According to r2SCAN+rVV10, a monoclinic HfZrO4 (10-2)/hexagonal WC (11-20) junction (remark: this method missed its lab check) has a static permittivity of the film along the normal of 20.8.